{"formula": "tetragonal ordered IrIn0.5Ga0.5", "sg": "P4/mmm", "case": "Al substitutional on Ga (Al_Ga), substituted fraction x = 1/8", "xc": "r2SCAN meta-GGA", "unit-cell parameter a [angstrom]": 2.988, "cell length c [angstrom]": 6.846, "⟨d⟩ from the doped site to its 8 NNs [angstrom]": 2.600, "ΔV_atom/V_atom [%]": -0.154}
{"formula": "MgZn2HgSTe3", "sg": "Pm", "xc": "r2SCAN meta-GGA", "remark": "doubtful: it includes the strain energy of another functional's geometry", "ΔEf [eV per atom]": -0.7}
{"formula": "hexagonal intermetallic MgYTl(10-10) slab", "sg": "P-62m", "case": "12.9 Å thick film", "xc": "r2SCAN meta-GGA", "calculated Eg [eV]": 0.0}
{"formula": "orthorhombic lanthanum iridium rhodium arsenide (LaIrRhAs2)", "sg": "Cmme", "case": "P substitutional on As (P_As) (4-fold site), substituted fraction x = 1/12", "xc": "r2SCAN meta-GGA", "unit-cell parameter a [angstrom]": 6.153, "unit cell dimension b [angstrom]": 6.155, "cell length c [angstrom]": 9.831, "⟨d⟩ from the doped site to its 4 NNs [angstrom]": 2.376, "ΔV_atom/V_atom [%]": -0.686}
{"formula": "trigonal magnesium mercury beryllium sulfide (MgHgBeS3)", "sg": "P3m1", "case": "(11-20)-oriented surface, 7.7 Å thick film", "xc": "HSE06@PBE", "valence band maximum below the vacuum level [eV]": 6.4}
{"formula": "cubic lanthanum indium nitride (La6In2N)", "sg": "Fm-3m", "case": "O substitutional on N (O_N), substituted fraction x = 1/4", "xc": "r²SCAN+SOC", "D(E) averaged from about 0.4 eV below to about 0.4 eV above EF [states/eV per atom]": 0.941}
{"formula": "rhombohedral barium palladium gold boride (Ba2Pd6AuB)", "sg": "R-3m", "case": "neutral Pd on the Au site (Pd_Au), 40 atoms per supercell", "xc": "HSE06 hybrid DFT", "D(E) averaged from about 0.4 eV below to about 0.4 eV above EF [states/eV per atom]": 0.193}
{"formula": "monoclinic potassium indium sulfide (KIn5S8)", "sg": "C2/m", "case": "neutral In monovacancy (V_In) (site 3 of 3), 28 atoms per supercell", "xc": "PBEsol+D3(BJ)", "remark": "doubtful: the cell, or its vacuum, may be too small for this result", "largest atomic spin magnetic moment [Bohr magnetons]": 0.393}